Relaxed structures from a DFT study of interstitial H near the interface of SiO2 on Si0.75Ge0.25(001) strained to Si

They can include metastable forms and reference structures, such as a clean host or a free molecule. Learned potentials proposed many of the starting structures, and made any amorphous part.

A periodic cell (Ge40H13O138Si226, charge +1), relaxed in HSE06:
417
Lattice="10.8886 10.8886 0 -10.8886 10.8886 0 0.5327 0.1803 30.2467" pbc="T T T"
O -8.062 8.191 0.179
O 2.827 8.191 0.176
O -2.553 2.709 0.276
O -2.558 13.599 0.272
Si 1.671 7.097 0.612
Si -6.941 9.31 0.649
Si 3.942 9.315 0.649
Si -6.474 15.012 0.641
Si 4.417 15.011 0.639
Si 1.668 17.986 0.61
Si -9.596 12.152 0.721
Si 1.292 12.151 0.708
Si -3.42 7.374 0.785
Si -1.73 9.109 0.762
Si -3.632 12.453 0.774
Si 7.258 12.452 0.773
Si -3.424 18.261 0.779
Si -1.732 19.993 0.756
Si -1.434 3.776 0.852
Si -1.44 14.666 0.851
Si 2.835 5.423 1.863
Si 2.831 16.307 1.857
Si -2.557 5.518 1.988
Si -5.294 8.198 1.959
Si 0.106 8.205 1.978
Si 5.593 8.202 1.952
Si -8.056 10.916 1.986
Si 2.827 10.917 1.983
Si -2.561 16.408 1.985
Si 0.102 19.09 1.976
Si 8.304 10.848 2.101
Si -2.583 10.852 2.107
Si -5.203 13.655 2.057
Si 5.686 13.652 2.055
Si 0.07 2.607 2.183
Si 0.065 13.49 2.172
Si 1.521 4.07 3.318
Si -6.676 6.775 3.266
Si 4.217 6.784 3.269
Si -9.411 9.545 3.35
Si -6.669 12.293 3.325
Si 4.217 12.289 3.318
Si 1.516 14.951 3.31
Si -3.887 4.143 3.399
Si -1.177 6.807 3.38
Si 6.865 9.549 3.407
Si -4.02 9.55 3.41
Si 1.481 9.551 3.355
Si -3.886 15.036 3.401
Si -1.182 17.693 3.378
Si -1.259 12.175 3.522
Si 9.625 12.171 3.516
Si -8.011 8.167 4.66
Si -2.577 8.189 4.713
Si 2.884 8.176 4.665
Si -8.002 13.649 4.715
Si 2.881 13.639 4.706
Ge -5.34 16.344 4.746
Ge 0.153 16.294 4.748
Ge 5.542 16.333 4.744
Si -2.584 19.074 4.71
Si -2.572 2.753 4.778
Ge 0.158 5.413 4.754
Ge 0.143 10.832 4.844
Ge -5.367 10.916 4.782
Ge 5.517 10.913 4.778
Si -2.566 13.65 4.781
Ge 0.131 21.709 4.836
Ge -3.935 6.837 6.138
Ge 1.548 6.834 6.129
Si -6.72 9.502 6.126
Si 4.172 9.509 6.14
Ge -9.363 12.282 6.145
Si -6.683 14.974 6.149
Si 4.194 14.954 6.141
Ge 1.541 17.71 6.125
Si -1.216 4.062 6.163
Si -1.259 9.485 6.182
Ge -3.946 12.3 6.171
Ge 1.536 12.29 6.168
Ge 6.933 12.294 6.169
Si -1.212 14.956 6.175
Ge -3.933 17.733 6.153
Si -1.273 20.365 6.182
Si 0.129 2.731 7.544
Si -2.572 5.427 7.51
Si 2.888 5.452 7.536
Si -5.338 8.195 7.514
Si 0.132 8.164 7.524
Si 5.557 8.207 7.534
Si -8.031 10.868 7.516
Si -2.574 10.89 7.535
Si 2.871 10.874 7.544
Si 8.295 10.88 7.536
Si 5.545 13.64 7.539
Si -5.325 13.656 7.539
Si -2.565 16.324 7.524
Si 2.873 16.312 7.526
Si 0.116 19.037 7.518
Si 0.137 13.633 7.565
Si -6.691 12.273 8.841
Si 1.523 4.076 8.869
Si -1.23 6.804 8.857
Si 4.214 6.843 8.904
Si -3.949 9.532 8.865
Si 1.499 9.514 8.886
Si 6.932 9.54 8.907
Si -1.237 12.269 8.907
Si 4.208 12.269 8.89
Si 9.632 12.264 8.889
Si -3.92 14.975 8.889
Si 1.518 14.973 8.915
Si 6.947 14.969 8.869
Si -1.229 17.692 8.89
Si 4.21 17.695 8.867
Si 1.487 20.391 8.855
Ge 0.131 5.426 10.241
Si -2.582 8.166 10.205
Ge -5.337 10.917 10.227
Si -7.995 13.632 10.232
Si 2.845 19.044 10.22
Si -2.579 19.061 10.24
Ge 0.105 21.743 10.247
Si 2.869 8.208 10.285
Ge 0.124 10.869 10.281
Ge 5.558 10.914 10.308
Si -2.571 13.645 10.286
Si 2.888 13.626 10.273
Si 8.28 13.63 10.261
Ge -5.293 16.344 10.273
Ge 0.123 16.328 10.307
Ge 5.58 16.326 10.266
Si -1.269 4.095 11.621
Si -6.691 9.499 11.56
Si -1.279 9.482 11.622
Ge -9.357 12.254 11.609
Si -6.659 14.961 11.647
Ge -3.909 6.833 11.668
Ge 1.517 6.803 11.671
Si 9.622 9.498 11.652
Si 4.183 9.564 11.709
Ge -3.974 12.299 11.677
Ge 1.545 12.255 11.681
Ge 6.931 12.317 11.749
Si -1.234 14.967 11.714
Si 4.224 14.964 11.674
Ge -3.905 17.726 11.704
Ge 1.523 17.729 11.723
Si 0.112 2.741 12.917
Si 2.938 5.433 13.036
Si 0.056 8.129 13.001
Si -5.334 8.231 12.966
Si 5.578 8.231 13.035
Si -8.01 10.813 12.951
Si -2.65 10.819 12.973
Si 8.301 10.842 13.043
Si 0.156 13.61 13.037
Si -2.557 5.438 13.065
Si -5.339 13.679 13.105
Si -2.559 16.335 13.117
Si 2.923 16.317 13.068
Si 0.066 19.082 13.078
Si 2.865 10.901 13.15
Si 5.524 13.685 13.161
Si -1.267 12.176 14.23
Si 1.473 4.072 14.266
Si 1.424 9.436 14.338
Si -6.667 12.141 14.317
Si 9.695 12.257 14.284
Si 4.268 6.864 14.39
Si -4.009 9.519 14.397
Si 6.925 9.54 14.447
Si 1.562 14.938 14.398
Si 4.27 17.781 14.353
Si 1.495 20.431 14.371
Si -1.261 6.826 14.458
Si -3.932 15.013 14.503
Si 6.959 15.051 14.471
Si -1.229 17.718 14.505
Si 4.182 12.315 14.568
Si 2.649 2.471 15.51
Si 0.001 10.766 15.598
Si 0.245 0.144 15.689
Ge 0.207 5.435 15.743
Si 2.824 8.155 15.715
Si -2.501 13.543 15.662
Si 8.352 13.573 15.667
Si 2.832 19.056 15.704
Ge -5.12 5.762 15.84
Si -2.637 8.223 15.802
Si 8.347 8.278 15.84
Ge 0.216 16.305 15.792
Ge 5.686 5.653 15.896
Ge -5.319 10.913 15.861
Ge 5.598 10.926 15.903
Si 3.01 13.861 15.953
O 1.055 11.787 16.32
O 1.388 1.46 16.386
O -7.392 14.042 16.72
Si -0.928 3.758 16.947
Si -0.819 14.525 16.954
Si 1.784 6.579 17.102
Si -6.915 9.622 17.093
Si 3.984 9.619 17.1
Si -1.515 9.788 17.085
Si 9.543 9.881 17.125
Si -3.62 12.097 17.097
Si 7.31 12.084 17.137
Si 4.201 15.499 17.071
Si 1.813 17.471 17.107
Si 4.143 4.547 17.287
O 2.301 13.528 17.45
Ge -3.968 7.195 17.515
Ge 6.944 7.17 17.497
Si 0.794 12.914 17.455
O -2.578 10.936 17.615
O 8.425 10.974 17.618
O 3.029 16.512 17.63
Si 0.685 2.318 17.747
O 2.911 5.534 17.679
H -7.878 10.56 17.741
H 3.041 10.548 17.778
H -1.397 4.235 18.253
O -4.165 12.992 18.346
H -1.283 14.918 18.294
O 5.015 14.881 18.335
H 1.812 2.979 18.409
O 1.031 7.24 18.376
O -0.951 9.001 18.407
O 6.829 12.949 18.428
O 1.101 18.12 18.416
O -0.82 19.929 18.423
Si -5.561 8.585 18.641
Si 5.352 8.572 18.628
O -5.881 15.036 18.585
O 0.086 1.178 18.737
O 0.285 12.144 18.78
Si 6.302 14.316 19.117
O -3.377 4.51 19.201
O -1.333 6.465 19.218
Si -0.295 7.718 19.156
Si -4.554 14.323 19.174
O -3.31 15.367 19.216
O -1.311 17.37 19.175
Si -0.241 18.595 19.165
Si -2.907 6.061 19.421
Si -2.873 16.933 19.41
O -4.972 9.869 19.488
O 5.946 9.851 19.485
O 4.747 7.534 19.75
O -6.157 7.552 19.77
Si -0.04 1.213 20.367
Si 0.011 12.16 20.37
O 0.165 8.193 20.625
O 5.806 13.986 20.596
O -1.576 12.086 20.735
O -4.974 13.89 20.652
O 0.161 19.026 20.664
O 0.691 2.568 20.826
O 9.287 12.079 20.803
O -10.222 10.763 20.938
O 0.639 13.53 20.911
O -3.148 6.36 21.006
Si -5.254 10.397 21
Si 5.617 10.399 20.983
O 0.696 10.819 20.98
O 4.634 11.672 21.027
O -3.123 17.239 20.995
O -6.267 11.648 21.082
O -7.611 13.857 21.196
O 3.228 13.851 21.253
Si -6.339 7.663 21.384
Si 4.544 7.656 21.359
Si -6.17 13.209 21.493
Si 4.687 13.229 21.472
O 1.581 4.927 21.628
Si 0.051 9.471 21.608
O -3.852 10.888 21.596
O 7.009 10.861 21.633
O 1.579 15.87 21.649
Si 0.03 20.322 21.618
O 3.026 7.224 21.69
O 3.024 18.163 21.732
Si 1.792 3.311 21.754
O -5.945 9.177 21.813
O 4.883 9.188 21.776
Si 1.76 14.252 21.811
O -1.528 9.733 21.865
O 9.338 9.696 21.861
Si 8.563 11.114 21.901
Si -2.298 11.153 21.859
O -5.388 6.648 22.189
O 5.522 6.681 22.181
Si -3.889 6.113 22.433
Si -3.874 17.012 22.422
Si 2.311 6.051 22.54
Si 2.311 16.979 22.57
O -3.911 4.55 22.872
O -3.923 15.453 22.872
O 0.795 9.168 22.997
O -5.717 13.437 23.026
O 5.196 13.42 22.994
O 0.774 20.075 23.015
O 1.534 2.744 23.238
O 8.731 11.799 23.338
O -2.157 11.86 23.293
O 1.497 13.727 23.309
O 3.453 5.247 23.351
O 3.449 16.157 23.367
O 1.307 6.688 23.622
O -3.228 6.963 23.638
O -3.196 17.859 23.621
O 1.316 17.608 23.664
Si -4.702 14.404 23.844
Si 6.189 14.388 23.832
H 1.947 3.159 23.999
H 1.941 14.135 24.057
Si 0.645 8.059 24.16
Si 0.647 18.976 24.193
O -0.896 7.759 24.437
O -0.89 18.672 24.487
Si -2.807 12.112 24.741
O 7.192 13.447 24.672
O -3.695 13.462 24.675
Si 8.066 12.092 24.771
Si 3.897 5.121 24.889
Si -2.314 7.236 24.945
O 5.321 15.246 24.892
O -5.566 15.265 24.905
Si 3.908 16.015 24.897
Si -2.314 18.126 24.951
O -3.708 10.82 25.165
O 7.15 10.814 25.194
O 2.726 4.203 25.539
O 1.331 8.588 25.502
O 1.345 19.529 25.518
O 4.02 6.575 25.562
O 2.734 15.108 25.557
O 4.052 17.466 25.572
O -2.139 5.844 25.766
O 9.289 12.342 25.792
O -1.578 12.353 25.758
O -2.144 16.726 25.759
O -2.923 8.394 25.909
O 7.938 8.378 25.915
O -5.442 8.831 25.964
O 5.421 8.822 25.972
H 2.788 10.583 26.047
H -8.069 10.616 26.08
Si -4.006 9.572 26.164
Si 6.858 9.556 26.181
O 0.748 2.691 26.397
O 0.755 13.587 26.408
Si 2.11 9.427 26.643
Si -6.348 7.671 26.662
Si 4.515 7.658 26.66
Si -8.751 9.456 26.665
Si 2.021 3.574 26.849
Si -0.742 2.25 26.895
Si -0.739 13.139 26.883
Si 2.028 14.468 26.86
O -1.525 3.634 27.233
Si -1.911 5.213 27.238
O -1.532 14.518 27.227
Si -1.916 16.096 27.233
O -7.646 8.418 27.278
O 3.217 8.403 27.278
O -7.777 13.529 27.581
O 3.121 13.529 27.582
O -3.974 10.202 27.662
O 6.901 10.179 27.68
O -5.587 15.039 27.666
O 5.302 15.051 27.663
O 1.611 4.79 27.816
O -5.502 6.843 27.777
O 5.366 6.827 27.769
O 1.06 9.96 27.755
O 1.619 15.68 27.831
O 1.093 20.868 27.785
O -0.708 16.932 27.945
O -0.706 6.049 27.954
O -5.538 12.343 28.008
O 5.366 12.351 27.996
O -3.292 16.279 28.05
O -0.538 1.203 28.121
O -3.287 5.39 28.058
O -0.552 12.084 28.104
Si -6.33 13.724 28.267
Si 4.569 13.728 28.261
Si -4.872 16.342 28.334
Si 6.022 16.349 28.338
Si -4.738 11.134 28.74
Si 6.147 11.137 28.743
Si 0.582 5.542 28.802
Si 0.127 10.774 28.793
Si 11.023 10.779 28.81
Si 0.578 16.434 28.802
O -0.968 9.758 29.431
O 9.923 9.752 29.425
O 1.399 6.729 29.529
O 1.39 17.627 29.527
H -3.167 7.315 29.6
O -5.773 10.201 29.565
O 5.099 10.222 29.569
H -3.172 18.199 29.594
O -3.669 11.839 29.717
O 7.222 11.839 29.713
O -6.494 14.042 29.848
O 4.409 14.038 29.843
O 0.03 4.472 29.868
O 0.023 15.368 29.869
O -5.113 16.26 29.941
O 5.777 16.264 29.944
H 2.373 2.377 29.984
H 2.383 13.279 29.991
O -9.932 11.235 30.12
O 0.976 11.238 30.082

A periodic cell (Ge40H13O138Si226, net moment 1 μB), relaxed in HSE06:
417
Lattice="10.8886 10.8886 0 -10.8886 10.8886 0 0.5327 0.1803 30.2467" pbc="T T T"
O -8.063 8.193 0.174
O 2.827 8.191 0.173
O -2.553 2.71 0.274
O -2.557 13.598 0.271
Si 1.67 7.097 0.611
Si -6.942 9.313 0.646
Si 3.943 9.314 0.647
Si -6.472 15.011 0.645
Si 4.418 15.013 0.64
Si 1.669 17.987 0.609
Si -9.597 12.155 0.72
Si 1.292 12.153 0.711
Si -3.421 7.374 0.784
Si -1.73 9.108 0.76
Si -3.631 12.452 0.774
Si 7.258 12.454 0.775
Si -3.422 18.263 0.779
Si -1.731 19.995 0.755
Si -1.436 3.777 0.854
Si -1.439 14.665 0.852
Si 2.832 5.422 1.862
Si 2.832 16.309 1.856
Si -2.559 5.518 1.988
Si -5.295 8.199 1.956
Si 0.105 8.202 1.977
Si 5.593 8.201 1.952
Si -8.058 10.917 1.985
Si 2.827 10.916 1.982
Si -2.561 16.408 1.985
Si 0.102 19.091 1.975
Si 8.304 10.849 2.101
Si -2.584 10.85 2.105
Si -5.202 13.652 2.059
Si 5.686 13.654 2.055
Si 0.068 2.607 2.182
Si 0.066 13.492 2.176
Si 1.52 4.069 3.319
Si -6.676 6.777 3.266
Si 4.215 6.782 3.267
Si -6.671 12.292 3.326
Si 4.217 12.289 3.317
Si 1.518 14.954 3.311
Si -3.887 4.144 3.4
Si -1.178 6.806 3.38
Si -9.411 9.546 3.35
Si -4.022 9.549 3.41
Si 1.48 9.547 3.352
Si 6.865 9.549 3.406
Si -3.886 15.035 3.401
Si -1.181 17.694 3.377
Si -1.262 12.172 3.52
Si 9.624 12.171 3.518
Si -8.011 8.167 4.66
Si -2.58 8.186 4.713
Si 2.882 8.172 4.664
Si -8.004 13.647 4.717
Si 2.883 13.64 4.705
Ge -5.343 16.34 4.745
Ge 0.154 16.296 4.748
Ge 5.541 16.334 4.744
Si -2.584 19.074 4.71
Si -2.572 2.753 4.78
Ge 0.156 5.41 4.755
Ge 0.137 10.824 4.839
Ge -5.369 10.914 4.783
Ge 5.517 10.914 4.778
Si -2.568 13.646 4.78
Ge 0.131 21.709 4.838
Ge -3.935 6.835 6.141
Ge 1.546 6.83 6.13
Si -6.722 9.501 6.128
Si 4.17 9.507 6.135
Ge -9.364 12.281 6.15
Si 4.197 14.956 6.142
Ge -3.935 17.73 6.148
Ge 1.541 17.712 6.127
Si -1.216 4.06 6.166
Si -1.264 9.48 6.184
Ge -3.949 12.297 6.172
Ge 1.532 12.284 6.153
Ge 6.934 12.294 6.171
Si -6.686 14.971 6.15
Si -1.213 14.953 6.169
Si -1.273 20.366 6.184
Si -2.572 5.425 7.513
Si 2.884 5.448 7.539
Si -5.34 8.193 7.516
Si 0.127 8.157 7.526
Si 5.554 8.204 7.528
Si -8.033 10.867 7.521
Si -2.581 10.884 7.537
Si 2.864 10.873 7.532
Si 8.296 10.881 7.54
Si 5.55 13.643 7.542
Si -5.33 13.652 7.541
Si -2.567 16.321 7.517
Si 2.874 16.313 7.527
Si 0.116 19.038 7.52
Si 0.128 2.729 7.55
Si 0.135 13.622 7.551
Si -6.695 12.27 8.848
Si 1.521 4.071 8.877
Si -1.23 6.795 8.865
Si 4.212 6.842 8.9
Si -3.958 9.529 8.873
Si 1.494 9.516 8.877
Si 6.928 9.536 8.9
Si -1.24 12.266 8.899
Si 4.199 12.268 8.874
Si 9.634 12.262 8.898
Si -3.923 14.974 8.885
Si 1.516 14.959 8.896
Si 6.956 14.965 8.88
Si -1.233 17.688 8.883
Si 4.21 17.697 8.874
Si 1.485 20.392 8.863
Si -2.586 8.16 10.208
Ge -5.35 10.909 10.24
Si -7.999 13.626 10.244
Si 2.842 19.044 10.229
Si -2.58 19.06 10.233
Ge 0.128 5.415 10.255
Si 2.863 8.21 10.274
Ge 0.119 10.868 10.275
Ge 5.544 10.915 10.287
Si -2.575 13.638 10.278
Si 2.887 13.623 10.265
Si 8.29 13.629 10.279
Ge -5.294 16.343 10.269
Ge 0.118 16.304 10.28
Ge 5.583 16.325 10.269
Ge 0.106 21.743 10.26
Si -6.712 9.507 11.589
Si -1.283 9.482 11.619
Ge -9.357 12.252 11.631
Si -6.657 14.963 11.647
Si -1.244 4.073 11.661
Ge -3.906 6.826 11.678
Ge 1.52 6.807 11.665
Si 9.618 9.489 11.652
Si 4.175 9.569 11.693
Ge -3.979 12.3 11.674
Ge 1.539 12.256 11.673
Ge 6.917 12.302 11.731
Si -1.241 14.962 11.703
Si 4.226 14.957 11.67
Ge -3.907 17.728 11.698
Ge 1.511 17.695 11.693
Si 0.145 2.731 12.981
Si 2.943 5.448 13.03
Si 0.053 8.13 12.994
Si -5.337 8.227 12.969
Si 5.576 8.248 13.018
Si -8.033 10.815 13
Si -2.656 10.816 12.97
Si 8.291 10.846 13.028
Si 0.15 13.61 13.029
Si 0.065 19.038 13.044
Si -2.549 5.432 13.078
Si 2.858 10.904 13.14
Si -5.343 13.672 13.104
Si -2.564 16.329 13.107
Si 2.921 16.311 13.055
Si 5.528 13.679 13.153
Si -1.276 12.179 14.225
Si 1.541 4.08 14.302
Si 1.416 9.443 14.329
Si -6.685 12.175 14.341
Si 9.695 12.209 14.289
Si 4.266 17.772 14.349
Si 4.271 6.887 14.375
Si -4.014 9.519 14.4
Si 6.92 9.539 14.44
Si 1.558 14.938 14.388
Si 1.443 20.38 14.355
Si -1.248 6.828 14.465
Si -3.942 15.022 14.496
Si 6.972 15.028 14.477
Si -1.244 17.712 14.497
Si 4.18 12.314 14.557
Si -0.011 10.766 15.594
Si 10.92 10.784 15.641
Si -8.126 13.454 15.63
Ge 0.22 5.432 15.74
Si 2.82 8.168 15.703
Si -2.513 13.548 15.652
Si 8.377 13.551 15.665
Si 2.821 19.049 15.688
Ge -5.118 5.749 15.83
Si -2.637 8.226 15.799
Si 8.284 8.224 15.846
Ge 0.21 16.305 15.782
Ge 5.713 5.707 15.878
Ge -5.331 10.916 15.852
Ge 5.597 10.931 15.894
Si 3.008 13.86 15.94
O 1.054 11.777 16.319
O 1.706 1.744 16.601
O -7.133 14.152 16.712
Si -0.903 3.742 16.937
Si -0.82 14.519 16.937
Si 1.787 6.595 17.096
Si -6.933 9.622 17.08
Si 3.99 9.618 17.091
Si -1.533 9.803 17.087
Si 9.437 9.785 17.112
Si -3.643 12.111 17.088
Si 7.313 12.076 17.136
Si 4.199 15.496 17.064
Si 1.812 17.469 17.098
Si 4.235 4.67 17.33
Si 0.792 12.912 17.444
O 2.299 13.525 17.439
Ge 6.94 7.142 17.517
Ge -3.973 7.193 17.504
O 8.379 10.931 17.635
O -2.59 10.958 17.618
O 3.023 16.503 17.627
O 2.949 5.6 17.692
H -7.892 10.548 17.741
Si 0.794 2.43 17.794
H 3.054 10.541 17.79
H -1.449 4.285 18.182
O -4.197 13.031 18.32
H -1.278 14.91 18.279
O 5.008 14.877 18.331
O 1.027 7.27 18.362
O -0.967 9.019 18.414
O 6.823 12.946 18.424
O 1.099 18.119 18.407
O -0.875 19.884 18.427
H 1.685 3.3 18.591
Si -5.572 8.585 18.624
Si 5.35 8.56 18.624
O -5.8 15.196 18.652
O 0.188 1.264 18.766
O 0.288 12.149 18.778
Si -0.301 7.731 19.145
Si 6.299 14.314 19.108
O -3.387 4.513 19.205
O -1.334 6.476 19.213
Si -4.533 14.35 19.192
O -1.288 17.332 19.198
Si -0.244 18.579 19.162
O -3.242 15.332 19.281
Si -2.907 6.061 19.407
Si -2.852 16.914 19.425
O 5.937 9.844 19.482
O -4.99 9.871 19.48
O -6.155 7.549 19.764
O 4.728 7.542 19.758
Si -0.016 1.229 20.37
Si 0.009 12.161 20.364
O 0.163 8.196 20.62
O 5.8 13.988 20.591
O -1.579 12.085 20.729
O -4.975 13.868 20.65
O 0.169 19.021 20.659
O 9.296 12.066 20.773
O 0.666 2.561 20.949
O -10.217 10.761 20.934
O 0.634 13.529 20.916
O -3.144 6.364 20.997
Si -5.261 10.394 20.992
Si 5.62 10.398 20.976
O 0.693 10.822 20.98
O 4.634 11.671 21.026
O -3.122 17.259 21.002
O -6.275 11.641 21.1
O -7.612 13.857 21.214
O 3.225 13.845 21.26
Si -6.334 7.658 21.375
Si 4.541 7.665 21.366
Si -6.172 13.204 21.499
Si 4.688 13.227 21.467
Si 0.049 9.472 21.602
O -3.855 10.884 21.584
O 7.014 10.864 21.618
Si 0.032 20.321 21.604
O 1.587 4.928 21.665
O 3.025 7.237 21.712
O 1.579 15.867 21.651
O 3.03 18.158 21.73
Si 1.803 3.312 21.807
O -5.94 9.17 21.812
O 4.889 9.194 21.785
Si -2.303 11.151 21.849
Si 1.757 14.249 21.812
O -1.53 9.732 21.865
O 9.34 9.692 21.856
Si 8.571 11.114 21.875
O -5.384 6.646 22.187
O 5.52 6.688 22.188
Si -3.882 6.114 22.421
Si -3.874 17.023 22.423
Si 2.318 6.059 22.561
Si 2.314 16.976 22.566
O -3.903 4.553 22.869
O -3.92 15.461 22.87
O 0.79 9.169 22.994
O -5.71 13.441 23.031
O 5.201 13.421 22.99
O 0.772 20.071 23.007
O 1.602 2.769 23.31
O 8.733 11.804 23.315
O -2.162 11.857 23.285
O 1.492 13.727 23.313
O 3.468 5.261 23.368
O 3.451 16.152 23.365
O 1.318 6.696 23.648
O -3.212 6.965 23.626
O -3.199 17.864 23.629
O 1.322 17.606 23.665
Si -4.695 14.41 23.841
Si 6.196 14.389 23.824
H 2.034 3.204 24.049
H 1.945 14.134 24.056
Si 0.651 8.07 24.166
Si 0.65 18.977 24.184
O -0.887 7.767 24.458
O -0.884 18.666 24.491
Si -2.805 12.114 24.734
O 7.199 13.448 24.665
O -3.685 13.468 24.673
Si 8.078 12.095 24.751
Si 3.916 5.13 24.902
Si -2.312 7.239 24.94
O 5.327 15.244 24.888
O -5.549 15.271 24.912
Si 3.915 16.012 24.893
Si -2.31 18.128 24.953
O -3.708 10.825 25.166
O 7.167 10.816 25.188
O 1.343 8.617 25.5
O 1.349 19.533 25.509
O 2.747 4.214 25.558
O 4.039 6.583 25.577
O 2.741 15.107 25.558
O 4.058 17.464 25.569
O -2.143 5.845 25.762
O 9.306 12.347 25.768
O -1.573 12.352 25.75
O -2.146 16.727 25.762
O -2.93 8.393 25.903
O 7.948 8.381 25.921
O -5.446 8.835 25.963
O 5.432 8.833 25.98
H -8.062 10.615 26.085
H 2.804 10.601 26.066
Si -4.009 9.574 26.161
Si 6.872 9.564 26.18
O 0.756 2.698 26.401
O 0.757 13.587 26.406
Si 2.122 9.441 26.65
Si -6.347 7.669 26.658
Si 4.527 7.669 26.671
Si -8.749 9.454 26.66
Si -0.736 2.25 26.883
Si 2.03 3.577 26.857
Si -0.738 13.138 26.878
Si 2.031 14.468 26.858
O -1.526 3.632 27.223
Si -1.911 5.21 27.232
O -1.531 14.516 27.223
Si -1.916 16.095 27.233
O -7.647 8.412 27.275
O 3.226 8.413 27.282
O -7.773 13.526 27.588
O 3.12 13.529 27.584
O -3.974 10.202 27.66
O 6.913 10.19 27.678
O -5.593 15.048 27.669
O 5.302 15.051 27.662
O 1.619 4.791 27.826
O -5.498 6.843 27.773
O 5.377 6.839 27.782
O 1.068 9.966 27.762
O 1.618 15.681 27.828
O 1.092 20.864 27.78
O -0.703 6.045 27.945
O -0.708 16.93 27.947
O -5.529 12.349 28.004
O 5.365 12.351 27.997
O -3.285 5.386 28.055
O -0.553 12.083 28.099
O 10.348 12.088 28.107
O -3.291 16.274 28.053
Si -6.326 13.727 28.269
Si 4.569 13.729 28.262
Si -4.87 16.346 28.34
Si 6.024 16.349 28.335
Si -4.737 11.136 28.738
Si 6.15 11.139 28.743
Si 0.581 5.543 28.802
Si 0.127 10.777 28.795
Si 11.023 10.78 28.803
Si 0.579 16.432 28.803
O -0.968 9.757 29.428
O 9.924 9.755 29.423
O 1.394 6.735 29.527
O 1.391 17.625 29.526
H -3.166 7.313 29.598
O -5.776 10.207 29.561
O 5.104 10.217 29.565
H -3.17 18.201 29.593
O -3.666 11.838 29.714
O 7.221 11.843 29.715
O -6.486 14.039 29.85
O 4.409 14.04 29.843
O 0.025 4.477 29.868
O 0.025 15.364 29.868
O -5.11 16.26 29.946
O 5.778 16.264 29.94
H 2.377 2.385 29.99
H 2.383 13.278 29.992
O -9.93 11.243 30.108
O 0.969 11.244 30.086
